{"formula": "InGaAsSb", "sg": "R3m", "case": "(11-20) surface, 8.8 Å film", "xc": "RPBE", "electron affinity [eV]": 3.89}
{"formula": "galena (lead(II) sulfide)", "case": "(001) slab, 6.0 Å thick layer", "xc": "PBE", "electron affinity [eV]": 2.83, "expt.": "PbS (Fm-3m): electron affinity = 4.6 eV (300 K)"}
{"formula": "(101̄1) SnSb₂S₂Te₂ surface", "sg": "#166", "case": "3.5 Å thick layer", "xc": "r²SCAN", "surface energy per unit area [J/m2]": 0.34}
{"formula": "barium strontium titanium oxide (Ba₂SrTi₃O₉)", "sg": "#99", "xc": "PBEsol", "unit-cell parameter a [Å]": 3.945, "unit-cell parameter c [Å]": 12.02}